compound, space group, case, functional, remark, result
inverse perovskite Sc3InC, -, -, DFT (LDA), doubtful, average DOS within approximately ±0.2 eV of the Fermi level 0.165 states/eV per atom
SrMg2N2, "P4mm, tetragonal", -0.5% strain applied along the [100] axis, DFT-PBEsol, -, lattice constant c 5.694 Å; calculated density 3.378 g/cc; ⟨d_NN⟩ 2.147 Å; min. N–1NN distance 2.034 Å; maximum first-shell N–neighbour separation r_max 2.224 Å; strain averaged over the two transverse directions 0.072 %